Calculated properties

crystal & space group & case & functional & remark & result \\
\hline
AgNbMo2Te6 & P63/mcm & - & r2SCAN+rVV10 & - & bulk modulus 52 GPa \\
copper aluminum ditelluride (CuAlTe₂) & #115 & - & r2SCAN & - & r2SCAN high-frequency relative permittivity 8.51 \\
OsW₂Te₄ & #2 & - & r2SCAN & - & computed minimum direct band gap 0.75 eV \\
Ca₄DyO₅ & #87 & - & r2SCAN & - & minimum plasma energy over polarizations 3.60 eV; Ep,mid/Ep,max of the three principal plasma energies 0.92; solar absorption efficiency of a flat surface 47 %; T_vis (daylight, 10 nm thick film) 97 %; Q_LSP (−ε′/ε″) at 633 nm 0.95; R(633 nm) 47 % \\
spinel Ni₃O₄ & - & - & r2SCAN & - & magnetic moment 0.00 μ_B/atom \\
ilmenite-type TiSnO₃ & #148 & - & r2SCAN+rVV10 & - & mean atomic volume 15.2 Å³ per atom \\
Ag₂Bi₄O₆(CO₃) & #42 & (3 1 1) surface & r2SCAN+rVV10 & - & surface energy per unit area 0.77 J/m^2 \\
LaTcO₅ & #63 & - & r2SCAN & - & mean atomic volume 16.8 Å³ per atom \\
Lu₅YN₄ & #164 & - & r2SCAN & the magnetic order is undecided & largest atomic magnetic moment 0.42 μB; net magnetization 0.07 T; absolute spin polarisation at the Fermi level 10 %; E(lowest non-FM order) − E(FM) 1 meV per magnetic atom \\
Au₃TiTa₃O₁₁ & #167 & - & HSE06 & - & computed minimum direct band gap 2.14 eV \\
Mg₃VO₄ & #221 & temperature: 300, mass of: V, mass: 24.3 & Boltzmann equation in r2SCAN+U, with V's mass set to 24.3 & - & average frequency-normalised phonon broadening at 300 K from Boltzmann transport in r2SCAN+U with a modified mass for one element 0.60 %; interband tunnelling share of the lattice thermal conductivity at 300 K (Boltzmann equation, r²SCAN+U, modified mass for one element) 1.21 %; ratio of four-phonon to total scattering for heat-transporting modes at T = 300 K in an r2SCAN+U BTE calculation with the mass of one atomic species altered 9.7 %; Λ50 at 300 K (phonon BTE, r2SCAN+U, mass of one element changed) 76.8 nm \\
Sn₂SbAs₂ & #166 & - & r2SCAN & - & √⟨v_F²⟩ 11.79 10⁵ m/s; unscreened plasma frequency along a 7.53 eV; plasma energy along the b direction 7.53 eV; c-axis plasma frequency 8.38 eV \\